Crystal, Symmetry, Case, Method, Theoretical band-gap energy [eV]
SnGe4C, I-4m2, "(100) surface, 5.7 Å film, hydrogen-capped", HSE06, 0.40
Sb₄Ta₅, I4/m, -, HSE06, 0.00